Calculated properties

We ran r²SCAN+U on cubic quadruple perovskite CdMn7O12 and found that its formation energy from the elements is -1.91 eV per atom. We ran DFT (r2SCAN) on Pt2Au4Zn (I4/mmm) and found that its formation energy from the elements is -0.18 eV per atom.